Simulation summary

Q: What does rev-vdW-DF2 give for N substitutional at the S site of freestanding single-layer 2H-MoS2 (remark: a lower bound, as the guest's own compounds aren't counted; not checked against measurements)?
A: The neutral-state formation energy, Mo-rich, relative to N2 gas for N is 0.49 eV and the neutral-state formation energy, S-rich, relative to N2 gas for N is 1.83 eV.

Q: What does r²SCAN+rVV10 give for Ge on S's site in free-standing monolayer 2H-WS2 (remark: not checked against measurements)?
A: The formation energy when neutral (from diamond-structure Ge and α-S) is 3.80 eV.